Relaxed structures from a DFT study of interstitial Cu at the Ga core of the Frank partial of vacancy type in GaAs (F-43m)

They can include metastable forms and reference structures, such as a clean host or a free molecule. Learned potentials proposed many of the starting structures, and made any amorphous part.

The defect in the dipole's cell (As308CuGa308, net moment 1 μB), relaxed in r2SCAN:
617
Lattice="21.3215 -21.2769 -1.8854 20.0624 21.2769 1.9412 0 0 16.0337" pbc="T T T"
As 23.966 -11.877 0.049
Ga 26.286 -11.047 0.025
As 26.283 -8.588 0.027
Ga 28.532 -7.63 -0.007
As 33.063 -7.445 0.044
Ga 7.863 -6.641 0.044
As 21.702 -5.31 0.05
As 28.493 -5.218 0.014
Ga 23.999 -4.537 0.034
As 7.913 -4.172 0.032
Ga 30.562 -3.939 -0.043
Ga 10.276 -3.617 -0.032
Ga 3.356 -2.958 0.03
As 24.095 -2.105 0.032
Ga 26.377 -1.256 -0.009
As 3.499 -0.473 0.043
As 37.724 -0.348 0.049
As 19.11 -18.337 0.091
Ga 21.497 -17.578 0.093
As 21.583 -15.116 0.072
Ga 23.94 -14.34 0.059
Ga 16.944 -14.1 0.077
As 16.998 -11.635 0.07
Ga 19.344 -10.949 0.064
Ga 12.427 -10.402 0.078
As 19.375 -8.499 0.062
As 12.443 -7.948 0.089
Ga 21.696 -7.755 0.051
Ga 14.81 -7.389 0.059
Ga 35.272 -6.253 0.058
As 14.843 -4.958 0.061
Ga 17.188 -4.326 0.067
As 35.288 -3.723 0.058
Ga 37.649 -2.843 0.059
As 17.237 -1.908 0.091
Ga 19.549 -1.171 0.072
Ga 12.695 -0.593 0.094
Ga 14.951 2.118 0.216
As 12.596 1.738 0.871
Ga 9.473 7.561 1.79
As 7.36 6.178 1.938
As 14.091 7.654 1.924
As 9.532 10.021 1.877
As 16.305 11.028 1.95
Ga 11.679 11.334 1.922
Ga 27.456 -14.301 2.035
As 27.464 -11.799 2.039
Ga 29.675 -10.647 2.014
As 29.727 -8.183 2.031
Ga 25.138 -7.788 2.039
Ga 31.833 -6.819 2.042
As 25.114 -5.343 2.041
Ga 27.361 -4.428 2.024
As 31.893 -4.236 2.038
As 4.505 -3.838 2.033
Ga 6.893 -3.169 2.036
Ga 34.081 -2.873 2.048
Cu 29.919 -2.57 2.037
As 27.612 -2.002 2.028
Ga 22.993 -1.249 2.047
As 7.171 -0.657 2.025
As 34.102 -0.28 2.041
Ga 4.814 0.315 2.022
Ga 31.893 0.962 2.032
As 22.992 1.177 2.045
Ga 25.307 1.935 2.033
As 4.969 2.816 2.01
As 32.155 3.458 2.022
Ga 7.377 3.602 2.017
Ga 34.538 4.032 2.024
As 25.305 4.345 2.023
As 18.536 4.525 2.044
Ga 27.649 4.917 2.021
Ga 20.824 5.303 2.026
As 34.649 6.519 2.013
As 27.725 7.352 2.005
As 20.844 7.743 1.993
Ga 30.101 7.864 2.008
Ga 23.159 8.477 1.997
Ga 16.334 8.585 1.964
As 30.122 10.32 2
As 23.186 10.921 1.983
Ga 25.526 11.601 1.989
Ga 18.611 11.866 1.965
As 25.561 14.049 1.978
As 18.637 14.323 1.955
Ga 20.977 15.104 1.967
As 21.047 17.563 1.959
As 22.681 -18.408 2.102
Ga 17.944 -17.484 2.095
As 25.115 -15.153 2.067
As 18.063 -15.007 2.081
Ga 20.424 -14.277 2.078
As 20.475 -11.816 2.068
As 13.545 -11.334 2.071
Ga 22.81 -11.053 2.056
Ga 15.897 -10.714 2.074
As 22.829 -8.597 2.053
As 15.919 -8.264 2.074
As 8.956 -7.568 2.055
Ga 18.266 -7.621 2.067
Ga 11.305 -6.963 2.064
As 18.292 -5.185 2.071
As 11.321 -4.481 2.069
Ga 20.605 -4.452 2.059
Ga 13.729 -4.113 2.066
As 20.685 -2.016 2.061
As 13.699 -1.719 2.073
Ga 16.074 -1.073 2.08
Ga 38.962 0.461 2.051
As 16.253 1.317 2.092
Ga 18.52 2.095 2.062
Ga 13.991 5.26 2.127
As 11.568 4.743 2.533
As 12.743 1.497 3.385
As 10.85 6.878 3.666
Ga 12.897 8.275 3.907
As 12.894 10.709 3.924
As 15.149 14.253 3.944
As 17.51 17.602 3.949
As 19.975 20.877 3.948
Ga 26.273 -11.047 4.048
As 12.445 -7.936 4.045
Ga 28.507 -7.598 4.042
As 33.07 -7.459 4.032
As 28.479 -5.196 4.043
As 35.288 -3.724 4.042
Ga 3.356 -2.961 4.029
As 3.503 -0.477 4
Ga 1.167 0.396 3.996
Ga 35.382 0.536 4.048
Ga 21.861 2.018 4.048
Ga 15.038 2.113 4.028
As 8.554 2.61 4.045
As 35.624 3.061 4.035
Ga 3.749 3.647 3.995
As 28.739 4.106 4.046
As 21.914 4.452 4.036
Ga 31.125 4.478 4.037
Ga 24.223 5.185 4.041
Ga 17.429 5.348 4.046
As 31.21 6.936 4.016
Ga 33.573 7.484 4.02
As 24.272 7.616 4
As 17.436 7.781 3.988
Ga 26.611 8.27 3.988
Ga 19.733 8.586 3.998
As 26.64 10.705 3.987
As 19.747 11.035 3.976
Ga 29.013 11.25 4
Ga 15.131 11.773 3.953
Ga 22.074 11.795 3.984
As 22.119 14.252 3.973
Ga 24.472 14.966 3.984
Ga 17.469 15.132 3.957
Ga 19.878 18.401 3.958
As 19.111 -18.339 4.103
Ga 21.498 -17.582 4.107
As 21.581 -15.119 4.085
Ga 23.937 -14.345 4.075
Ga 16.948 -14.098 4.084
As 23.959 -11.88 4.064
As 17.001 -11.635 4.076
Ga 19.347 -10.947 4.073
Ga 12.434 -10.39 4.06
As 26.273 -8.586 4.051
As 19.377 -8.498 4.07
Ga 21.7 -7.756 4.061
Ga 14.809 -7.368 4.084
Ga 7.856 -6.638 4.059
Ga 35.274 -6.254 4.052
As 21.706 -5.311 4.063
As 14.835 -4.932 4.093
Ga 24.003 -4.539 4.055
Ga 17.185 -4.323 4.075
As 7.898 -4.167 4.063
Ga 30.562 -3.941 4.116
Ga 37.649 -2.842 4.061
As 24.098 -2.107 4.058
As 17.238 -1.905 4.064
Ga 26.382 -1.263 4.074
Ga 19.549 -1.165 4.052
Ga 12.701 -0.787 4.133
As 37.723 -0.347 4.054
Ga 8.245 0.109 4.148
As 30.566 0.514 4.075
As 26.404 1.124 4.05
As 19.56 1.265 4.09
As 15.167 4.506 4.089
Ga 10.266 -3.643 4.175
Ga 11.028 3.092 4.251
Ga 29.663 -1.684 4.402
As 10.348 -1.225 4.814
Ga 28.61 1.819 4.815
Ga 9.558 7.321 5.787
As 9.598 9.872 5.832
As 7.347 6.142 5.902
As 13.994 7.525 5.94
Ga 11.68 11.312 5.917
Ga 27.494 -14.317 6.049
As 27.487 -11.81 6.038
Ga 29.716 -10.681 5.959
As 29.775 -8.202 6.01
Ga 31.899 -6.815 6.045
As 4.469 -3.853 6.042
Ga 22.948 -1.257 6.048
Ga 4.667 0.336 6.03
Ga 25.226 1.906 6.037
As 4.952 2.818 5.999
As 32.169 3.443 6.038
Ga 7.375 3.596 6.018
Ga 34.541 4.04 6.04
As 25.343 4.335 6.027
Ga 27.672 5.055 6.026
Ga 20.808 5.292 6.041
As 34.654 6.523 6.028
As 27.71 7.453 6.012
As 20.856 7.734 5.998
Ga 30.104 7.884 6.014
Ga 16.248 8.518 5.982
Ga 23.168 8.478 6.002
As 30.13 10.337 6.007
As 23.187 10.919 5.989
As 16.282 10.982 5.963
Ga 25.531 11.582 5.997
Ga 18.591 11.844 5.976
As 25.56 14.035 5.99
As 18.627 14.307 5.964
Ga 20.97 15.096 5.973
As 21.045 17.558 5.963
As 22.694 -18.406 6.115
Ga 17.943 -17.483 6.104
As 25.136 -15.151 6.076
As 18.062 -15.004 6.091
Ga 20.422 -14.274 6.087
As 20.477 -11.81 6.078
As 13.535 -11.31 6.078
Ga 22.811 -11.042 6.068
Ga 15.896 -10.725 6.079
As 22.836 -8.584 6.066
As 15.921 -8.282 6.076
Ga 25.144 -7.761 6.057
As 8.97 -7.574 6.061
Ga 18.264 -7.626 6.075
Ga 11.354 -7.091 6.077
As 25.145 -5.308 6.06
As 18.285 -5.192 6.077
As 11.407 -4.664 6.083
Ga 20.597 -4.459 6.066
Ga 27.408 -4.393 6.068
As 31.945 -4.295 6.072
Ga 13.741 -4.009 6.1
Ga 6.835 -3.169 6.064
Ga 34.104 -2.924 6.053
As 20.643 -2.025 6.064
As 27.728 -1.958 6.088
As 13.85 -1.566 6.14
Ga 16.197 -1.031 6.085
As 6.922 -0.641 6.083
As 34.146 -0.315 6.053
Ga 38.97 0.457 6.062
Ga 31.969 0.921 6.064
As 22.943 1.169 6.051
As 16.055 1.371 6.133
Ga 18.386 2.111 6.078
As 18.507 4.537 6.07
Ga 13.893 5.076 6.075
As 12.108 3.428 6.384
As 10.377 -1.188 7.342
Ga 28.624 1.818 7.29
As 10.704 6.861 7.843
Ga 12.825 8.205 7.933
As 12.87 10.669 7.93
As 15.138 14.25 7.948
Ga 26.289 -11.04 8.047
Ga 28.542 -7.616 8.029
As 28.542 -5.206 8.044
As 7.913 -4.172 8.049
Ga 10.276 -3.617 7.984
Ga 3.355 -2.958 8.047
Ga 8.328 0.206 7.965
Ga 1.166 0.398 8.036
As 30.559 0.503 8.043
As 26.399 1.156 8.037
As 8.585 2.817 8.043
As 35.626 3.054 8.042
Ga 3.771 3.649 8.005
As 28.739 4.119 8.014
As 21.921 4.452 8.04
Ga 31.125 4.494 8.025
Ga 24.226 5.188 8.014
As 31.21 6.949 8.02
Ga 33.571 7.503 8.025
As 24.269 7.618 8.013
As 17.446 7.781 7.982
Ga 26.608 8.27 8.033
Ga 19.74 8.583 7.992
As 26.637 10.703 8.012
As 19.748 11.031 7.981
Ga 29.008 11.248 8.01
Ga 15.106 11.762 7.955
Ga 22.073 11.789 7.991
As 22.11 14.244 7.981
Ga 24.459 14.955 7.988
Ga 17.462 15.131 7.962
As 17.508 17.603 7.955
Ga 19.882 18.403 7.965
As 20 20.88 7.957
As 19.112 -18.338 8.108
Ga 21.498 -17.577 8.111
As 21.585 -15.114 8.089
Ga 23.942 -14.337 8.077
Ga 16.948 -14.095 8.094
As 23.97 -11.874 8.067
As 17.001 -11.631 8.087
Ga 19.346 -10.946 8.082
Ga 12.427 -10.399 8.095
As 26.293 -8.58 8.051
As 19.376 -8.497 8.08
As 12.443 -7.946 8.106
Ga 21.697 -7.753 8.071
As 33.078 -7.465 8.056
Ga 14.81 -7.388 8.076
Ga 7.863 -6.641 8.061
Ga 35.276 -6.258 8.068
As 21.703 -5.309 8.071
As 14.842 -4.957 8.077
Ga 24 -4.536 8.064
Ga 17.186 -4.326 8.083
Ga 30.584 -3.859 8.053
As 35.292 -3.728 8.068
Ga 37.65 -2.846 8.073
As 24.057 -2.103 8.056
As 17.233 -1.907 8.104
Ga 29.545 -1.69 8.119
Ga 19.545 -1.17 8.081
Ga 26.321 -1.224 8.085
Ga 12.697 -0.595 8.11
As 3.499 -0.473 8.059
As 37.723 -0.35 8.068
Ga 35.378 0.524 8.068
As 19.564 1.26 8.052
Ga 21.861 2.018 8.055
As 15.111 4.521 8.116
Ga 17.386 5.35 8.079
Ga 14.954 2.117 8.232
Ga 10.723 4.355 8.153
As 12.599 1.737 8.886
Ga 9.473 7.561 9.805
As 14.09 7.656 9.937
As 9.534 10.02 9.893
Ga 11.686 11.323 9.931
Ga 29.688 -10.632 10.032
As 29.767 -8.169 10.048
Ga 27.421 -4.389 10.042
As 4.504 -3.838 10.05
As 27.723 -1.953 10.046
As 7.171 -0.658 10.042
Ga 4.815 0.315 10.039
Ga 31.89 1.013 10.049
As 4.97 2.816 10.027
As 32.165 3.491 10.039
Ga 7.377 3.603 10.033
Ga 34.549 4.043 10.041
As 25.301 4.362 10.04
Ga 27.648 4.924 10.038
Ga 20.824 5.304 10.043
As 7.36 6.178 9.955
As 34.654 6.527 10.03
As 27.724 7.358 10.022
As 20.844 7.743 10.011
Ga 30.1 7.871 10.025
Ga 23.159 8.477 10.014
Ga 16.334 8.585 9.979
As 30.121 10.325 10.016
As 23.186 10.921 10
As 16.304 11.029 9.965
Ga 25.526 11.601 10.006
Ga 18.61 11.866 9.981
As 25.561 14.049 9.995
As 18.635 14.323 9.971
Ga 20.976 15.103 9.983
As 21.047 17.563 9.975
As 22.683 -18.406 10.119
Ga 17.945 -17.484 10.11
As 25.119 -15.149 10.084
As 18.066 -15.006 10.097
Ga 20.427 -14.274 10.094
Ga 27.461 -14.294 10.052
As 20.48 -11.81 10.085
As 27.475 -11.791 10.057
As 13.545 -11.331 10.088
Ga 22.816 -11.043 10.073
Ga 15.897 -10.712 10.091
As 22.842 -8.584 10.07
As 15.918 -8.263 10.091
Ga 25.151 -7.761 10.056
As 8.956 -7.568 10.072
Ga 18.265 -7.621 10.084
Ga 11.305 -6.963 10.081
Ga 31.896 -6.791 10.059
As 25.156 -5.308 10.059
As 18.287 -5.185 10.088
As 11.321 -4.48 10.086
Ga 20.6 -4.454 10.076
As 31.916 -4.285 10.055
Ga 13.729 -4.114 10.083
Ga 6.892 -3.169 10.053
Ga 34.066 -2.926 10.064
As 20.662 -2.018 10.078
As 13.7 -1.719 10.091
Ga 22.956 -1.242 10.064
Ga 16.075 -1.073 10.098
As 34.078 -0.295 10.058
Ga 38.963 0.459 10.069
As 22.983 1.183 10.062
As 16.254 1.318 10.11
Ga 25.293 1.957 10.05
Ga 18.521 2.096 10.079
As 18.536 4.525 10.061
Ga 13.992 5.261 10.141
As 11.569 4.744 10.548
As 12.745 1.497 11.402
As 10.85 6.878 11.681
Ga 12.898 8.272 11.923
As 12.894 10.705 11.941
Ga 28.518 -7.583 12.04
As 28.529 -5.184 12.047
Ga 3.355 -2.961 12.046
Ga 29.541 -1.688 11.982
Ga 26.322 -1.235 12.019
As 3.503 -0.478 12.017
Ga 1.168 0.397 12.013
Ga 35.377 0.526 12.048
Ga 15.039 2.115 12.045
As 35.626 3.057 12.047
Ga 3.752 3.65 12.012
As 31.21 6.946 12.034
Ga 33.574 7.488 12.036
As 24.271 7.62 12.02
As 17.435 7.782 12.005
Ga 26.61 8.272 12.006
Ga 19.732 8.586 12.016
As 26.64 10.707 12.005
As 19.745 11.035 11.993
Ga 29.013 11.25 12.018
Ga 15.13 11.772 11.969
Ga 22.073 11.794 12.001
As 15.149 14.253 11.961
As 22.117 14.251 11.991
Ga 24.471 14.966 12.001
Ga 17.468 15.131 11.974
As 17.509 17.6 11.966
Ga 19.877 18.4 11.975
As 19.976 20.877 11.966
As 19.112 -18.339 12.119
Ga 21.499 -17.581 12.123
As 21.583 -15.117 12.102
Ga 23.939 -14.342 12.091
Ga 16.948 -14.098 12.099
As 23.962 -11.876 12.079
As 17.001 -11.635 12.092
Ga 26.276 -11.04 12.061
Ga 19.347 -10.947 12.089
Ga 12.433 -10.39 12.077
As 26.284 -8.578 12.061
As 19.377 -8.498 12.086
As 12.444 -7.936 12.062
Ga 21.699 -7.755 12.075
As 33.084 -7.478 12.054
Ga 14.808 -7.369 12.101
Ga 7.856 -6.639 12.077
Ga 35.278 -6.26 12.076
As 21.705 -5.312 12.076
As 14.833 -4.933 12.111
Ga 24.002 -4.538 12.059
Ga 17.182 -4.323 12.093
As 7.899 -4.167 12.081
Ga 30.582 -3.855 12.053
As 35.292 -3.73 12.065
Ga 37.649 -2.845 12.08
As 24.055 -2.106 12.069
As 17.233 -1.905 12.084
Ga 19.543 -1.164 12.076
As 37.722 -0.348 12.07
As 30.562 0.502 12.055
As 26.398 1.147 12.059
As 19.558 1.266 12.109
Ga 21.857 2.02 12.068
As 8.555 2.61 12.061
As 28.739 4.112 12.06
As 15.168 4.509 12.105
As 21.913 4.454 12.055
Ga 31.125 4.492 12.05
Ga 24.221 5.19 12.062
Ga 17.43 5.348 12.064
Ga 10.266 -3.643 12.192
Ga 12.703 -0.788 12.151
Ga 8.246 0.109 12.164
Ga 11.03 3.092 12.265
As 10.348 -1.225 12.832
Ga 28.623 1.814 12.801
Ga 9.56 7.319 13.806
As 9.6 9.868 13.849
As 7.348 6.141 13.918
Ga 11.686 11.301 13.941
Ga 29.716 -10.681 13.973
As 29.775 -8.202 14.015
Ga 27.407 -4.393 14.039
As 31.944 -4.294 14.035
As 27.729 -1.958 14.018
Ga 4.667 0.336 14.047
Ga 31.969 0.92 14.036
As 4.953 2.818 14.016
As 32.169 3.442 14.042
Ga 7.376 3.595 14.034
Ga 34.541 4.039 14.048
As 25.343 4.335 14.047
Ga 27.672 5.054 14.042
As 34.654 6.523 14.042
As 13.992 7.528 13.96
As 27.71 7.452 14.03
As 20.855 7.735 14.016
Ga 30.104 7.884 14.034
Ga 16.247 8.518 14
Ga 23.168 8.478 14.022
As 30.129 10.336 14.026
As 23.187 10.919 14.008
As 16.279 10.983 13.982
Ga 25.531 11.582 14.015
Ga 18.589 11.844 13.994
As 25.56 14.035 14.008
As 18.625 14.308 13.983
Ga 20.968 15.095 13.991
As 21.044 17.558 13.981
As 22.694 -18.405 14.131
Ga 17.943 -17.482 14.119
As 25.137 -15.151 14.092
As 18.061 -15.004 14.106
Ga 20.422 -14.274 14.103
Ga 27.494 -14.318 14.064
As 20.476 -11.811 14.094
As 27.487 -11.81 14.051
As 13.534 -11.314 14.095
Ga 22.811 -11.042 14.083
Ga 15.895 -10.728 14.096
As 22.836 -8.584 14.079
As 15.92 -8.284 14.093
Ga 25.143 -7.761 14.063
As 8.97 -7.575 14.079
Ga 18.263 -7.627 14.091
Ga 11.354 -7.092 14.094
Ga 31.899 -6.814 14.05
As 25.144 -5.308 14.063
As 18.284 -5.193 14.093
As 11.407 -4.665 14.101
Ga 20.596 -4.46 14.081
Ga 13.741 -4.01 14.118
As 4.469 -3.853 14.059
Ga 6.835 -3.169 14.08
Ga 34.104 -2.925 14.074
As 20.641 -2.026 14.087
Ga 22.945 -1.257 14.078
Ga 16.197 -1.031 14.106
As 6.922 -0.641 14.099
As 34.146 -0.316 14.063
Ga 38.971 0.458 14.075
As 22.942 1.169 14.068
Ga 25.226 1.905 14.058
Ga 18.386 2.111 14.098
As 18.506 4.537 14.088
Ga 13.895 5.079 14.092
Ga 20.807 5.293 14.061
As 13.849 -1.566 14.16
As 16.053 1.371 14.151
As 12.109 3.433 14.398
Ga 28.61 1.82 15.276
As 10.377 -1.188 15.359
Ga 29.661 -1.686 15.704
As 10.705 6.858 15.863
Ga 8.327 0.206 15.981
As 30.564 0.514 16.024
As 26.404 1.13 16.047
Ga 3.771 3.65 16.022
As 28.738 4.112 16.028
Ga 31.125 4.479 16.038
Ga 24.228 5.184 16.035
As 31.21 6.938 16.037
Ga 33.569 7.498 16.042
As 24.269 7.615 16.032
As 17.445 7.781 16
Ga 12.824 8.205 15.957
Ga 19.739 8.583 16.01
As 12.869 10.669 15.959
As 26.637 10.701 16.03
As 19.747 11.031 15.999
Ga 29.008 11.247 16.028
Ga 15.105 11.762 15.977
Ga 22.072 11.79 16.008
As 15.138 14.25 15.974
As 22.11 14.245 15.998
Ga 24.459 14.955 16.005
Ga 17.462 15.131 15.983
As 17.508 17.603 15.975
Ga 19.882 18.404 15.983
As 20.001 20.881 15.973
Ga 1.166 0.399 16.052
Ga 35.383 0.534 16.068
As 19.566 1.259 16.071
Ga 21.865 2.016 16.074
As 8.585 2.816 16.061
As 35.624 3.059 16.054
As 21.922 4.45 16.059
As 15.11 4.521 16.135
Ga 17.385 5.351 16.097
Ga 26.609 8.267 16.051
Ga 10.724 4.351 16.173
